Computed values

| formula | symmetry | functional | result |
|---|---|---|---|
| Al2SeS | Pmn21 | DFT (PBE) | computed smallest direct gap 1.903 eV |
| Al2GaIn3Sb6 | #115 | DFT (PBEsol) | shear modulus (Hill average) 24.48 GPa; Young's modulus (Hill average) 62.77 GPa; elastic constant C11 85.80 GPa; elastic constant C12 22.24 GPa; elastic constant C13 36.88 GPa |